Task: estimate the r2SCAN+rVV10 result for a zero-bias MIM junction of FE Hf0.5Zr0.5O2(001) (Pca2_1) with Mo(111) on both sides (8 cation planes thick, ordered alloy, bcc Mo strained to fit the film, abrupt single-domain model, polarization counted from cubic fluorite, at the interface that the polarization points toward) (remark: not checked against measurements; the electrode is strained by up to 6.3%; an electrode reconstructed).
Answer: areal density of O(film)–Mo(electrode) contacts 8.8 per nm², shortest O(film)–Mo(electrode) distance 2.02 Å, average O–Mo contact length (O in the film, Mo in the electrode) 2.15 Å, areal density of Hf(film)–Mo(electrode) contacts 18.9 per nm², shortest Hf(film)–Mo(electrode) distance 2.80 Å and average Hf–Mo contact length (Hf in the film, Mo in the electrode) 3.40 Å

Task: estimate the r2SCAN+rVV10 result for a short-circuited MoN(0001)/Hf0.5Zr0.5O2(001)/MoN(0001) capacitor with a polar Pca2_1 film and Mo-terminated electrodes (8 cation planes thick, ordered alloy, NiAs-type MoN strained to fit the film, abrupt single-domain model, polarization counted from cubic fluorite, at the interface that the polarization points toward) (remark: not checked against measurements; the electrode is strained by up to 8.1%).
Answer: areal density of O(film)–Mo(electrode) contacts 7.6 per nm², shortest O(film)–Mo(electrode) distance 2.10 Å, average O–Mo contact length (O in the film, Mo in the electrode) 2.11 Å, areal density of Zr(film)–Mo(electrode) contacts 15.1 per nm², shortest Zr(film)–Mo(electrode) distance 2.88 Å and average Zr–Mo contact length (Zr in the film, Mo in the electrode) 3.26 Å